When a Bi substitutional on Mo (site 2 of 3) in monoclinic WMo3S7Te (space group Pm, #6) (1 in 12) is calculated with r2SCAN+D3(BJ) (remark: doubtful: the moment doesn't fit the electron count, so bands are partly filled on this k-mesh), the total spin magnetic moment of the cell is 0.783 μB and the maximum local spin moment is 0.113 μB.
We ran r²SCAN on Ag substituting for Cu (site 2 of 3) in γ-CuMoO4 (space group P-1) (1 in 6) and found that its total spin magnetic moment of the cell is 4 μB and its maximum local spin moment is 0.688 μB.
We ran GGA-PBEsol on a N substitutional on O in rhombohedral Ba2ScBiO6 (space group R-3, #148) (1 in 18) and found that its total spin magnetic moment of the cell is 1 μB and its maximum local spin moment is 0.674 μB.
We ran DFT-LDA on Sn substituting for Fe in ε-FeSi (space group P213) (12.5% Sn) (remark: doubtful: the moment doesn't fit the electron count, so bands are partly filled on this k-mesh) and found that its total spin magnetic moment of the cell is 1.803 μB and its maximum local spin moment is 0.409 μB.
We ran r2SCAN+rVV10 on a neutral H interstitial in Na3FeF6 (space group P21/c) (40-atom cell) and found that its total spin magnetic moment of the cell is 19 μB and its maximum local spin moment is 4.115 μB.
We ran r²SCAN on a Sn substitutional on P in rhombohedral BaFe2P2O8 (space group R-3, #148) (25% Sn) and found that its total spin magnetic moment of the cell is 17 μB and its maximum local spin moment is 3.781 μB.
We ran r2SCAN+rVV10 on a substitutional P dopant in rhombohedral graphite (carbon) (space group R-3m, #166) (1 in 50) (remark: doubtful) and found that its total spin magnetic moment of the cell is 0.481 μB and its maximum local spin moment is 0.042 μB.
When a P substitutional on Te (next to 1 Cd and 3 Hg) in rhombohedral Cd3HgS2Te2 (space group R3m, #160) (1 in 8) is calculated with GGA-PBEsol (remark: doubtful), the total spin magnetic moment of the cell is 0.496 μB and the maximum local spin moment is 0.051 μB.
When Bi substituting for Ba (8-fold site) in Ba2TiO4 (space group P21/c) (1 in 8) is calculated with r2SCAN+rVV10, the total spin magnetic moment of the cell is 1 μB and the maximum local spin moment is 0.177 μB.
We ran HISS on a Se substitutional on O (next to 1 Sn) in tetragonal Sr4MnSnO8 (space group P4/mmm, #123) (1 in 16) (remark: not the ground state) and found that its total spin magnetic moment of the cell is 6 μB and its maximum local spin moment is 2.786 μB.
We ran GGA-PBEsol on a Hf substitutional on Sc in orthorhombic Sc2CrSbO8 (space group Cmmm, #65) (1 in 8) and found that its total spin magnetic moment of the cell is 5 μB and its maximum local spin moment is 1.216 μB.
We ran DFT-LDA on a N substitutional on O (2-fold site) in orthorhombic dilithium sulfate (space group Cmcm, #63) (1 in 24) and found that its total spin magnetic moment of the cell is 1 μB and its maximum local spin moment is 0.638 μB.
We ran GGA-PBEsol on a neutral Cu interstitial defect in monoclinic K4HClBr2 (space group P2/m, #10) (32-atom cell) and found that its total spin magnetic moment of the cell is 1 μB and its maximum local spin moment is 0.100 μB.
We ran HISS on φ-Mn3Al10 and found that its total spin magnetic moment of the cell is 17.03 μB and its maximum local spin moment is 3.357 μB.
We ran TASK on Sb substituting for Se in Cd3S2Se (space group Fdd2) (1 in 4) (remark: doubtful: the moment doesn't fit the electron count, so bands are partly filled on this k-mesh) and found that its total spin magnetic moment of the cell is 0.778 μB and its maximum local spin moment is 0.214 μB.
When a Se substitutional on I in orthorhombic RaBiO2I (space group Cmcm, #63) (1 in 8) is calculated with SOGGA, the total spin magnetic moment of the cell is 1 μB.